Computed values

formula & space group & system & theory & remark & result \\
\hline
Zr₂CN & R3̄m, rhombohedral & point defect Hf_Zr, 25% Hf & r2SCAN+rVV10 & - & density of states within about 0.4 eV of the Fermi level 0.233 states/eV per atom \\
HfPtSe₃Te & P3m1, trigonal & - & PBE+D3(BJ) & - & density of states within about 0.4 eV of the Fermi level 0.225 states/eV per atom \\
Si₅C₂Ge₃ & Cm, monoclinic & - & r2SCAN & - & density of states within about 0.4 eV of the Fermi level 0.066 states/eV per atom \\
hcp magnesium & P6₃/mmc, hexagonal & point defect Mgᵢ⁰, 36-atom cell & r2SCAN & - & density of states within about 0.4 eV of the Fermi level 0.349 states/eV per atom \\
NbWSe₂Te₂ & P3m1, trigonal & - & vdW-DF & - & density of states within about 0.4 eV of the Fermi level 0.446 states/eV per atom \\
Si₂CGe & P3m1, trigonal & - & LAK & - & density of states within about 0.4 eV of the Fermi level 0.098 states/eV per atom \\
Ta₄N₅ & I4/m, tetragonal & point defect Nᵢ⁰, 36-atom cell & TPSS & - & density of states within about 0.4 eV of the Fermi level 0.171 states/eV per atom \\
silver(I,III) oxide (AgO) & P4₂/mmc, tetragonal & - & PBE & doubtful: the average over energy may be far from the value at the Fermi level itself, and can even change the other way & density of states within about 0.4 eV of the Fermi level 0.505 states/eV per atom \\
Ti3VC2N2 & R3m & S substituting for C (next to 3 Ti and 3 V), 12.5% S & PBEsol & - & density of states within about 0.4 eV of the Fermi level 0.362 states/eV per atom \\
A15 Ta₃Au & - & - & PBE & doubtful & density of states within about 0.4 eV of the Fermi level 1.088 states/eV per atom \\
TiSi2-type titanium digermanide & - & - & r2SCAN & - & density of states within about 0.4 eV of the Fermi level 0.350 states/eV per atom \\
TaNbCN & Cm, monoclinic & - & LDA & - & density of states within about 0.4 eV of the Fermi level 0.514 states/eV per atom \\
Ti₂SiGe & P2/m, monoclinic & point defect Ga_Ge, under +1.5% of biaxial strain in the (001) plane (on the ordered crystal's own axes), 1 in 6 & PBE & - & density of states within about 0.4 eV of the Fermi level 0.614 states/eV per atom \\
PdNi & P6̄m2, hexagonal & - & PBEsol & - & density of states within about 0.4 eV of the Fermi level 1.614 states/eV per atom; spin polarisation near the Fermi level -64.92 %; largest spin moment on one atom 0.805 μB \\
Hf₂CN & P2/m, monoclinic & point defect V_Hf⁰ (site 4 of 4), 24-atom cell & PBEsol & - & density of states within about 0.4 eV of the Fermi level 0.184 states/eV per atom \\
gold (Au) & Fm3̄m, cubic & - & PW91 & doubtful & density of states within about 0.4 eV of the Fermi level 0.258 states/eV per atom \\
ScZnSi & P6̄m2, hexagonal & point defect Ga_Si, 1 in 12 & PBE & - & density of states within about 0.4 eV of the Fermi level 0.423 states/eV per atom \\
Sc₂CO & R3̄m, rhombohedral & point defect V_Sc⁰, 28-atom cell & r2SCAN & - & density of states within about 0.4 eV of the Fermi level 0.315 states/eV per atom \\
Ge₃Sn & P4̄m2, tetragonal & point defect Al_Ge (next to 4 Ge), 8.33% Al & r2SCAN & - & density of states within about 0.4 eV of the Fermi level 0.196 states/eV per atom \\
Ba₃HfPb₂O₉ & P4/mmm, tetragonal & point defect V_Ba⁰ (site 1 of 2), 30-atom cell & SCAN & - & density of states within about 0.4 eV of the Fermi level 0.658 states/eV per atom \\
In2GaAsP2 & P4mm & - & r2SCAN & - & density of states within about 0.4 eV of the Fermi level 0.344 states/eV per atom \\
LaPd₂Si₂ & I4/mmm, tetragonal & point defect Al_Si, under +1.5% of biaxial strain in the (001) plane, 25% Al & PBE & - & density of states within about 0.4 eV of the Fermi level 0.611 states/eV per atom \\
Fe₂CoNi & Pmm2, orthorhombic & point defect Al_Ni (next to 3 Co, 8 Fe and 1 Ni), 1 in 6 & PBEsol & - & density of states within about 0.4 eV of the Fermi level 1.102 states/eV per atom; net spin moment of the cell 39.66 μB; largest spin moment on one atom 2.402 μB \\
Zr₃Ta₃Al₂C₄ & P3̄m1, trigonal & point defect N_C (site 2 of 2), 25% N & PBEsol & - & density of states within about 0.4 eV of the Fermi level 0.341 states/eV per atom \\
LiC₆ & P6/mmm, hexagonal & point defect B_C, 2.78% B & PBE+D3(BJ) & - & density of states within about 0.4 eV of the Fermi level 0.154 states/eV per atom \\
Zr2Ta5C7 & C2/m & F substituting for C (site 3 of 4), 1 in 21 & r2SCAN+D3(BJ) & - & density of states within about 0.4 eV of the Fermi level 0.256 states/eV per atom \\
Zr3NbC4 & R-3m & neutral Zr-on-Nb antisite, 32-atom cell & PBE & - & density of states within about 0.4 eV of the Fermi level 0.224 states/eV per atom \\
PtMoSe₃Te & P3m1, trigonal & point defect V_Mo⁰, 24-atom cell & rev-vdW-DF2 & - & density of states within about 0.4 eV of the Fermi level 0.721 states/eV per atom \\
HfZr₂N₃ & Immm, orthorhombic & - & r2SCAN & - & density of states within about 0.4 eV of the Fermi level 0.309 states/eV per atom \\
Ta₃SiC₄ & P4̄3m, cubic & - & PBEsol & - & density of states within about 0.4 eV of the Fermi level 0.541 states/eV per atom \\
Ru₂Al₃ & I4/mmm, tetragonal & point defect V_Al⁰ (next to 9 Al and 5 Ru), 25-atom cell & PBEsol & - & density of states within about 0.4 eV of the Fermi level 0.463 states/eV per atom \\
VSi₃C₄ & P3m1, trigonal & point defect B_C (site 4 of 4), 1 in 16 & BLYP & - & density of states within about 0.4 eV of the Fermi level 0.288 states/eV per atom; spin polarisation near the Fermi level 19.13 %; net spin moment of the cell 2.286 μB; largest spin moment on one atom 0.604 μB \\